formula, symmetry, case, method, remark, result
CoAl, #221, "in tension along [100], other stresses relaxed", PBEsol, past the first instability in r2SCAN, true tensile stress (at 57.5% tensile strain) 45.9 GPa; true tensile stress (at 60% tensile strain) 46.2 GPa; true tensile stress (at 62.5% tensile strain) 46.1 GPa; true tensile stress (at 65% tensile strain) 45.9 GPa; true tensile stress (at 67.5% tensile strain) 45.4 GPa; true tensile stress (at 70% tensile strain) 44.6 GPa
Ru, #194, "ordered alloy with Ti on 1 of 16 Ru sites, neutral Ru15Ti cell of symmetry P-6m2, in tension along [0001], other stresses relaxed", PBEsol, -, true tensile stress (at 12.5% tensile strain) 39.1 GPa; true tensile stress (at 15% tensile strain) 38.3 GPa